Computed values

HISS gives CaCo2SiP in I4mm a lowest zone-center optical phonon frequency (negative if imaginary) of 228.5 cm-1.
r2SCAN predicts that Tl2AgRbBrCl3 in Pm has a lowest zone-center optical phonon frequency (negative if imaginary) of 22.41 cm-1, an average ε∞ of 3.506 and a n∞ (orientational average) of 1.872.
r2SCAN gives CaSrBaAs2 in Cmc21 a lowest zone-center optical phonon frequency (negative if imaginary) of 54.19 cm-1, an average lattice thermal conductivity at 300 K of 1.227 W/m·K and an orientation-averaged phonon thermal conductivity at 300 K for isotopically pure material of 1.234 W/m·K.
PET-OMAD-S (machine-learned potential) gives Na3TaS2Se2 in Fmm2 a lowest zone-center optical phonon frequency (negative if imaginary) of 54.48 cm-1.
r2SCAN predicts that TaZrC in R3m has a lowest zone-center optical phonon frequency (negative if imaginary) of 155.6 cm-1.
PBEsol predicts that Sc2Te in I4/mmm has a lowest zone-center optical phonon frequency (negative if imaginary) of 87.42 cm-1.
r2SCAN predicts that ordered Cs2Se0.5S2.5 in Cm has a lowest zone-center optical phonon frequency (negative if imaginary) of 30.32 cm-1, an average ε∞ of 3.667 and a n∞ (orientational average) of 1.915.
PBEsol gives AgAl7 in P2/m a lowest zone-center optical phonon frequency (negative if imaginary) of 71.40 cm-1, a λe-ph of 0.442 and a mean free path of electrons at 300 K of 13.34 nm.
MACE-MPA-0 (machine-learned potential) predicts that Mn3CoB2 in Fmm2 (at the lattice parameters of PdMn3B2) has a lowest zone-center optical phonon frequency (negative if imaginary) of -173.1 cm-1.
PET-MAD-S 1.6 (machine-learned potential) predicts that InZn2Mg4 in R-3m has a lowest zone-center optical phonon frequency (negative if imaginary) of 74.14 cm-1.
PBEsol predicts that Al2InN3 in P-3m1 ([1-100] axis strained uniaxially by +1%) has a lowest zone-center optical phonon frequency (negative if imaginary) of 152.7 cm-1, an average lattice thermal conductivity at 300 K of 13.59 W/m·K, a κph(300 K) perpendicular to the c axis of 14.53 W/m·K, a lattice thermal conductivity κL along c at 300 K of 11.70 W/m·K and an orientation-averaged phonon thermal conductivity at 300 K for isotopically pure material of 13.60 W/m·K.
r2SCAN predicts that Sn2Ge3C in P3m1 has a lowest zone-center optical phonon frequency (negative if imaginary) of 46.83 cm-1.
SevenNet-l3i5 (machine-learned potential) gives IrRuSrO6 in P312 a lowest zone-center optical phonon frequency (negative if imaginary) of 102.5 cm-1.
PET-OMat-S (machine-learned potential) predicts that Co5Ti in Cmmm (at the lattice parameters of TiIr5) has a lowest zone-center optical phonon frequency (negative if imaginary) of 58.23 cm-1.
r2SCAN predicts that Al4GeO8 in C2/m (+1% uniaxial strain along [100]) has a lowest zone-center optical phonon frequency (negative if imaginary) of 173.5 cm-1, an average ε∞ of 3.024 and a n∞ (orientational average) of 1.739.
PET-OMat-S (machine-learned potential) gives LiTlMoF6 in P312 a lowest zone-center optical phonon frequency (negative if imaginary) of 42.76 cm-1.